- amorphous SiOₓ with x = 1.5 (modelled as Si44O66), one triplet O2 molecule, at one cell's lowest site, centred 2.83 Å from the nearest atom of the undisturbed glass, closest contact O to O 2.88 Å: r²SCAN+rVV10 (remark: not checked against measurements; the glass is a bond-switching model; the search can miss sites where the gas takes an electron or reacts) incorporation energy E_inc (free-gas reference, negative means bound) -0.32 eV, ZPE term in the dissolution energy 0.03 eV
- wurtzite ZnO, point defect Au(Zn), lowest-energy structure taken separately for each charge: DD-r²SCAN (remark: not checked against measurements) lowest eigenvalue of the elastic dipole tensor in charge state +1, with the Fermi level at the VBM (positive for lattice expansion) 4.9 eV, second-largest principal value of the elastic dipole tensor Pij at q = +1 with the Fermi level at the valence band edge (positive sign for expansion) 11.1 eV, largest principal elastic dipole component, q = +1, Fermi level referenced to and set at the VBM (positive sign for lattice dilation) 18.5 eV
- OH⁻-induced splitting of the Si–N bond of the water-solvated silicon nitride cluster Si(OH)₃-NH₂, with 6 extra explicit water molecules and 1 M etchant, via an associative route: ωB97M-V/C-PCM//B3LYP-D4 (remark: this method missed its lab check; the change with temperature is unreliable; ωB97M-V's Si-N barriers are far below those from measured etch rates) log10 k (Eyring, per bond, k in s⁻¹, 80 °C, 1 M etchant) 4.5
- CH₃CH(CH₃)NCHCNCH(CH₃)CH₃(ads) on CoSi₂(110) with Co/Si termination: rev-vdW-DF2 closest N(ads)–Si(surf) contact 1.86 Å, closest C(ads)–Si(surf) contact 1.84 Å, closest C(ads)–Co(surf) contact 2.13 Å, closest N(ads)–Co(surf) contact 2.00 Å, longest C–C bond in the adsorbed species 1.53 Å, d_max(C-N) within the adsorbate 1.50 Å
- interstitial Si near the interface of HfO2/SiO2 on Si(001), 2.6 Å into the amorphous SiO2 from interface 1, the upper (001) face of Si against SiO2, bonded to 2 O at charge +2, bonded to 1 O + 2 Si at charge -2: HSE06 (remark: one site in one model; includes a wider rearrangement of the stack; the defect moves or rebonds away from this site; its depth differs with its charge; this method missed its lab check) effective correlation energy U for defect charge q = +1 -0.12 eV
- Cu(acac)2 adsorbed on Al-terminated θ-CuAl2(001) precovered with 10.9 O per nm², 1.83 nm² cell, acac: acetylacetonate: optB88-vdW//rev-vdW-DF2 (remark: the same calculation in rev-vdW-DF2 missed its lab check on clean surfaces; the surface itself rearranges; the layer rearranges into a lower form than its reference; an adsorbed state may be short-lived; it may split as it lands; the layer has a lower arrangement that the search missed; the clean surface was searched harder than the layer; it binds differently on the clean surface) ΔΔE_ads vs. clean surface (positive = weaker binding) 0.27 eV
- gas-phase ligand exchange Rh(acac)(cod) + BCl₃ → Rh(cod)Cl + BCl₂OC(CH₃)(CHC(CH₃)(O)), acac: acetylacetonate, cod: 1,5-cyclooctadiene: r²SCAN-D4//ωB97X-D3(BJ) (remark: not checked against measurements) TS enthalpy at 298 K relative to separated reactants (singlet pathway, step 1 of 2) -6.2 kJ mol⁻¹
- RuSi in Pm3̄m, cubic, Ta diffusion via vacancies, substituting for Ru, as a complex with a vacant Ru site: r2SCAN (remark: not checked against measurements; an upper bound; activation energies built on it missed their lab check) migration energy for three-dimensional diffusion 3.36 eV, highest saddle-point energy for solute jumps, relative to the most stable solute–vacancy pair 2.53 eV
- initially bare Cu(100), after adsorbing 7.9 F per nm², 1.01 nm² cell: r²SCAN+rVV10 number of severed backbonds in the slab cell 0
- amorphous In-Ga-Zn oxide (In:Ga:Zn = 3:1:1), O atom (of those within 4 Å) whose 1s level changes most at an O vacancy holding one H (charge -1; with two electrons trapped on metals): r2SCAN (remark: such values missed their lab check; a learned potential made the glass; most sites may ionize in a larger cell; some sites aren't minima in HSE06; some sites include a lasting rearrangement of the glass; most sites are probably less stable than at charge +1) mean abs(C_Q) of ¹⁷O over 4 sites coordinated by 3 In 4.35 MHz, mean abs(C_Q) of ¹⁷O bonded to 3 In and 1 Ga (3 sites) 2.33 MHz, mean abs(C_Q) of ¹⁷O bonded to 3 In and 1 Zn (5 sites) 2.58 MHz, mean abs(C_Q) of ¹⁷O over 3 sites coordinated by 4 In 2.29 MHz
- Ba-substituted polar orthorhombic ZrO₂ with Ba on 6.25% of cation sites and 3.12% of the O sites vacant to compensate it, (111) layer, +2% biaxial strain, one quasi-random Zr₃₀Ba₂O₆₂ structure, lowest polarization-inversion path found with no constraint on the path, 32 formula units: r²SCAN+rVV10 (remark: not checked against measurements; the polar phase is strongly distorted) energy barrier to polarisation reversal, ΔEb 44.4 meV per formula unit
- B1 MgO, point defect N(O), overall spin moment 1 μB when the defect charge is 0, 0 μB when it is -1: r²SCAN + one-dimensional multiphonon theory with HSE06 coupling (remark: the carrier changes its orbital on the way; from an extrapolated curve; other routes probably dominate; such values missed their lab check badly, and real capture can be far faster) direct nonradiative multiphonon hole capture cross section at room temperature, initial charge state -1 1.4e-14 cm²
- gaseous Si(OH)(OtBu), name: (tert-butoxo)(hydroxo)silicon: binary-encounter-Bethe (BEB) theory on Hartree-Fock orbitals with an ωB97M-V threshold (remark: this method missed its lab check) peak total electron-impact ionisation cross-section 16.3 Å²
- O-site N with added H close to the a-SiO₂/a-InGaZnO₄ interface, at a depth of 6.3 Å in amorphous InGaZnO₄ from interface 2: HISS (remark: one site in one model; includes a wider rearrangement of the stack; not checked against measurements) E_bind of H (isolated-atom reference, positive = stable against loss of the atom), same charge +1 with and without the atom 3.46 eV
- A-type La₂O₃, Hf(La)–V(O) pair, charge -2, spin 3/2, on the O site with 4 La at a mean 2.39 Å, about C3v symmetry, nucleus: La with 7 O at 2.39 to 2.79 Å, 3.87 Å from the atom with the most spin, mean of 3 alike: PBEsol on HSE06 geometries (remark: hardly checked against measurements for such a metal; the ground state is unsure; the orbital term is left out, and may be large; the isotropic part lacks core polarization) isotropic hyperfine constant a_iso of ¹³⁹La 3.28 MHz, axial component T of the ¹³⁹La A-tensor (A∥ = a_iso + 2T) 0.82 MHz
- bare amorphous Al2O3, surface Al atom (bonded to 3 O, and to C of the adsorbate; 0.2 Å below the adsorbate-free surface's top heavy atom) beside reacted GaMe3 (split into C2H6Ga (on O) and CH3 (on Al)), coverage 0.90 per nm²: r²SCAN ΔSCF on r²SCAN+rVV10 geometries (remark: its lab check passed, but had no case like this; one small patch, and a learned potential made the glass; its calibration, in a metal, may not carry over; other products may be lower) Al 2p3/2 BE (vs. E_vac of the adsorbate-free surface, one-point calibration to experiment) 79.00 eV
- diamond (C), Al(C)–Cᵢ pair, charge 0, spin 1/2, about C1 symmetry, nucleus: C with 4 C at 1.42 to 1.57 Å and 1 Al at 2.24 Å, 2.2 Å from the atom with the most spin: PBEsol on HSE06 geometries isotropic ¹³C hyperfine coupling constant 57.5 MHz, axial component b of the carbon-13 hyperfine tensor (A∥ = a + 2b) 4.39 MHz, site spin magnetisation (Voronoi-cell integration) 0.033 electrons
- hydroxylated monoclinic HfO2(-111), with 2.3 terminal OH and 2.3 bridging OH per nm², band of the wag of CH2 bonded to C and Si (mixed with the rock of CH3 bonded to C; one mode per cell) at the reacting site after the step O-H* + Si(nPr)Cl3 → O-Si(nPr)Cl2* + HCl, 1.3 nm² cell: r²SCAN+rVV10 (remark: such values missed their lab check in r2SCAN+rVV10; the product may have lower forms) ω_harm 1215 cm^-1, harmonic band position after H → D exchange 1000 cm^-1
- Si(100)(2×1)-H, one H per dimer atom, with F substituted for H at 3.4 nm⁻², one impact of a neutral 25 eV Ar atom, straight down the normal, aimed 1.44 Å off the F atom sitting 1.5 Å above the top and 1.75 Å off the Si atom at the top, slab at 0 K: RPBE on r²SCAN geometries (remark: not checked against measurements; one trajectory, not a mean) total-energy difference, final state (relaxed slab, departed species at rest) minus initial state (undisturbed slab, free projectile) 2.27 eV
- beryllium-doped BP (F-43m) with a dopant concentration of 6.7×10²⁰ atoms/cm³ (1.56% of the boron replaced), periodic neutral impurities, r2SCAN lattice of the undoped host, spin-orbit coupling neglected: r2SCAN (remark: not checked against measurements) v_doped/v_undoped (band velocity at the Fermi surface, supercell folding corrected) 0.96, Fermi-surface spectral weight of the unfolded band 90 %, Be-derived fraction of the band at the Fermi level EF 2.6 %, contribution of the replaced host atom to the band at the Fermi surface before doping 0.7 %
- low quartz (SiO₂), point defect Irᵢ, charge 0, spin 1/2, about C1 symmetry, nucleus: Si with 4 O at 1.64 to 2.03 Å and 1 Ir at 2.25 Å, 2.25 Å from the atom with the most spin: PBEsol on HSE06 geometries (remark: the isotropic part lacks core polarization) isotropic hyperfine constant a(²⁹Si) 23.6 MHz, A_dip(²⁹Si) (A∥ = A_iso + 2A_dip) 0.33 MHz
- alpha-GaN, Ca(Ga)–Mg(Ga) pair, charge 0, spin 1, about C1 symmetry, nucleus: Ga with 4 N at 1.92 to 1.96 Å, 4.02 Å from the atom with the most spin: HSE06 CQ(⁶⁹Ga) 20.8 MHz, EFG asymmetry (Vxx − Vyy)/Vzz 0.35, site spin magnetisation (Voronoi-cell integration) -0.008 electrons, net s-electron spin within the atom's projector augmented-wave sphere -0.006 electrons, integrated p spin density inside the atomic PAW sphere -0.011 electrons, Nd↑ − Nd↓ in the atom's PAW sphere 0.008 electrons
- reaction Ni2Al3(s) + Ni(CH2CHCH2)Cp(g) → 3 NiAl(s) + 11/2 C(s) + 5/2 CH4(g): r²SCAN+rVV10//rev-vdW-DF2 (remark: this method missed its lab check, putting depositions too far uphill) electronic energy of reaction -5.39 eV, Gibbs free energy change at 200 °C for gaseous reactants and products each at 1 bar -6.18 eV, Gibbs free energy change at 300 °C for gaseous reactants and products each at 1 bar -6.33 eV, Gibbs free energy change at 400 °C for gaseous reactants and products each at 1 bar -6.47 eV
- lone Ti adatom on stepped Rh(111) at the B step (triangular microfacet): PBEsol nearest-neighbor Rh distance at the step foot 2.38 Å, Bader partial charge at the base of the step 1.25 e, absolute Hirshfeld spin moment at the foot of the step 0.00 Bohr magnetons
- hydroxylated bixbyite Y₂O₃ (111) surface, bridging OH density 3.1 nm⁻², following replacement of 0.5 OH nm⁻² by Br, surface unit cell of 1.94 nm²: r²SCAN+rVV10 number of severed backbonds in the slab cell 0
- Al₃Nb in I4/mmm, tetragonal, D022 structure, uniaxial tension along [001] at a constant hydrostatic pressure of 4 GPa, all other stress components relaxed, stress and strain measured from the hydrostatic state: r2SCAN (remark: past the first instability in r2SCAN) lateral strain normal to both the tensile axis and [100] at 17.5% elongation -1.5 %, lateral strain normal to both the tensile axis and [100] at 20% elongation -1.6 %, lateral strain normal to both the tensile axis and [100] at 22.5% elongation -1.7 %, lateral strain normal to both the tensile axis and [100] at 25% elongation -1.9 %, lateral strain normal to both the tensile axis and [100] at 27.5% elongation -2.0 %, lateral strain normal to both the tensile axis and [100] at 30% elongation -2.1 %
- O/Ti(0001) penetration TS, 1.9 × 10¹⁴ O atoms/cm², between the preferred adsorption site and the preferred site up to 2.15 Å below the surface: rev-vdW-DF2 (remark: magnetic, but relaxed without spin) height of the oxygen atom over the uppermost atoms of the pristine surface -0.24 Å, nearest O–Ti separation 1.93 Å, net Bader charge of O -1.37 e
- amorphous In-Ga oxide (In:Ga = 2:1), Ga atom (neighbours O at 1.82, 1.82, 1.85 and 1.95 Å; nearest metal In at 3.04 Å; 3.04 Å from the defect) at interstitial H (charge +1; as a hydroxyl; nearest metals In at 2.5 Å, In at 2.5 Å, In at 2.6 Å, In at 2.9 Å and Ga at 3.0 Å): r2SCAN (remark: not checked against measurements; a learned potential made the glass; without the cell's charged background, about 0.2 eV higher per unit of positive charge; with the core hole its sign may differ) initial-state Ga 1s binding energy relative to the average for gallium in the defect-free film -0.29 eV, initial-state contribution to the Ga 1s binding energy shift, referenced to the same atom with no defect present 0.21 eV
- O-site vacancy in 1:1 Ga:Sn amorphous oxide (cation atomic ratio), averaged over sites, EF = CBM, ½O₂ reference: r2SCAN (remark: a learned potential made the glass; not checked against measurements) formation energy at charge +2 2.92 eV
- zinc-blende ZnSe in F-43m, N on Se's site next to a vacancy of Zn, charge -2, C3v symmetry: RPBE at r²SCAN's lattice mean bond length d_N–Zn from the defect N to its 3 nearest Zn atoms (64-atom host supercell, 1×1×1 k-mesh) 1.958 Å
- Mg- and Mo-codoped o-HfO₂ (Pca2₁), Mg at 6.25% and Mo at 6.25% of the cation sublattice, fully relaxed, single Hf₂₈Mg₂Mo₂O₆₄ SQS: PBEsol (remark: not checked against measurements) arithmetic mean of the Voigt and Reuss bulk moduli 194 GPa, G_VRH 102 GPa
- amorphous In-Ga-Zn oxide (In:Ga:Zn = 2:1:3), In atom (bonded to 5 O; 2.60 Å from the defect) at two interstitial H from a split H2 (charge 0; as one H on metal and a hydroxyl; the metals nearest to either H are Zn at 1.7 Å, Zn at 1.8 Å, Zn at 2.2 Å, In at 2.6 Å and In at 2.8 Å): r2SCAN (remark: not checked against measurements; a learned potential made the glass; with the core hole its sign may differ) initial-state In 1s binding energy relative to the average for indium in the defect-free film 0.20 eV, initial-state contribution to the In 1s binding energy shift, referenced to the same atom with no defect present 0.33 eV